rev-vdW-DF2 gives the reaction CHCHCHC* + O* → CCHCHC* + OH* on Ir(111) (remark: this method missed its lab check) an E_a relative to separately adsorbed reactants of 1.43 eV. rev-vdW-DF2 predicts that the reaction N2H4* + O* → NH2NH* + OH* on Mo(110) precovered with 10.7 O per nm² (1.12 nm² cell) (remark: this method missed its lab check on clean surfaces' barriers; the layer has a lower arrangement that the search missed; the layer rearranges into a higher form than its reference, and a lower one may exist) has an E_a relative to separately adsorbed reactants of 1.30 eV, an activation energy of the reverse reaction from the separately adsorbed products of 1.57 eV and a change in apparent activation energy relative to the clean surface, both measured from the gas phase of 0.86 eV. rev-vdW-DF2 predicts that the reaction Ru(cymene)(chd)* + O* → Ru(chd)* + cyclo[C(CH(CH3)2)CH(O)CHC(CH3)CHCH]* on Ru(0001) (chd: 1,3-cyclohexadiene, cymene: p-cymene) (remark: this method missed its lab check; only an estimate, as no saddle converged) has an E_a relative to separately adsorbed reactants of 1.58 eV.